{"formula": "H interstitial in amorphous In-Ga-Zn-O (In:Ga:Zn = 4:2:3)", "case": "168-atom sample no. 1", "xc": "DD-PBE0", "remark": "a learned potential made the glass; not checked against measurements", "(+1/-1) transition level below the conduction band minimum (most stable site for each charge state, hydride only for charge -1) [eV]": -0.74, "+1/-1 transition level depth below the conduction band edge, from the global-minimum site of each charge state [eV]": -0.69}
{"formula": "O_i in a-InGaZnO4", "case": "at a site where it rests at charge 0 as a peroxide ion, with O bonded to Ga at 1.94 Å, Ga at 2.32 Å, and O bonded to Ga at 1.89 Å, Zn at 2.27 Å, Zn at 2.36 Å", "xc": "r2SCAN", "remark": "a learned potential made the glass; not checked against measurements, and a related check on crystals missed; a single hole may be bound too weakly; one site in one model", "trap depth E_c − E_t (0/−) [eV]": 0.68, "trap depth E_c − E_t (−/2−) [eV]": 1.21, "trap level E_t − E_v (0/−) [eV]": 0.76, "trap level E_t − E_v (−/2−) [eV]": 0.23}
{"formula": "interstitial H in amorphous In-Ga-Zn oxide (In:Ga:Zn = 5:1:6)", "case": "mean over samples", "xc": "HISS", "remark": "a learned potential made the glass; not checked against measurements", "(+1/-1) transition level below the conduction band minimum (most stable site for each charge state, hydride only for charge -1) [eV]": -0.67}
{"formula": "interstitial O in amorphous In-Zn oxide (In:Zn = 5:1)", "case": "at a site where it rests at charge 0 as a peroxide ion, with O bonded to In at 2.11 Å, In at 2.17 Å, and O bonded to In at 2.12 Å, In at 2.16 Å", "xc": "DD-PBE0", "remark": "a learned potential made the glass; not checked against measurements, and a related check on crystals missed; a single hole may be bound too weakly; one site in one model; includes a lasting rearrangement of the glass; a lower form of another sort isn't counted", "trap depth E_c − E_t (0/−) [eV]": -0.12, "trap depth E_c − E_t (−/2−) [eV]": 1.57, "trap level E_t − E_v (0/−) [eV]": 2.77, "trap level E_t − E_v (−/2−) [eV]": 1.09}
{"formula": "interstitial O in amorphous In-Zn-O with an In/Zn atomic ratio of 1/3", "case": "at a site where it rests at charge 0 as a peroxide ion, with O bonded to Zn at 1.99 Å, In at 2.20 Å, In at 2.52 Å, and O bonded to Zn at 1.95 Å, In at 2.14 Å", "xc": "HSE06 (relaxed in HSE06)", "remark": "a learned potential made the glass; not checked against measurements, and a related check on crystals missed; one site in one model", "trap depth E_c − E_t (0/−) [eV]": 0.17, "trap depth E_c − E_t (−/2−) [eV]": 0.67, "trap level E_t − E_v (0/2−) [eV]": 1.76, "trap level E_t − E_v (0/−) [eV]": 2.01, "trap level E_t − E_v (−/2−) [eV]": 1.51}